Calculated properties

We ran transition-state theory on optB88-vdW//r2SCAN+rVV10 on the reaction Ru(tmm)(CO)3 → Ru(tmm)(CO)2* + CO (Ru(tmm)(CO)3 = tricarbonyl(trimethylenemethane)ruthenium) at a full inhibitor layer of butyl(dimethylamino)dimethylsilane (bound by SiMe2(nBu)(NMe2) + H* → SiC6H15* + C2H7N; 0.7 per nm²) on methylated a-SiO<sub>2</sub> (SiOCH model) with 2.8 Si-CH<sub>3</sub> and 1.4 OH per nm² (1.45 nm² cell, gas at 10 Pa) (remark: not checked against measurements; from a constrained structure, not a true saddle; one patch of a glass that a learned potential made; the slab may have a lower form; with estimated vibrations) and found that its Arrhenius activation energy for reaction from the adsorbed state (250 °C) is 1.86 eV, its log10 k<sub>fwd</sub> (k<sub>fwd</sub> in s⁻¹, adsorbed reactant) at 250 °C is -4.9, its log10(k<sub>rev</sub>/s⁻¹) at 250 °C is 12.8 and its log10 of the reactive sticking probability at 250 °C is -16.8.